DFT results

Formula & System & Method & Mean Hf-O bond length between it and the substrate before the kick [Å] & Mean F-Hf bond length between it and the substrate before the kick [Å] & Mean internal Hf-F bond length of the group before the kick [Å] & Summed Bader atomic charges of the moiety before the momentum kick [e] & net Bader charge of the kicked hafnium atom prior to recoil [e] & Mean Bader charge on the bonded Hf neighbors before the kick [e] \\
\hline
fluorinated monoclinic HfO2(001) (7.6 bridging F per nm²) after a further 0.9 replacements per nm² of O by 2 F & recoil ejection of HfF4 from the surface, kick along the outward normal to the group HfF4 as a whole with ligands that it shared with its neighbours, which has 3 Hf-O and 3 F-Hf bonds to the surface and whose Hf lies 1.70 Å below the highest atom, 1.06 nm² cell at 0 K & r2SCAN & 2.19 & 2.07 & 2.04 & -0.13 & 2.74 & 2.68 \\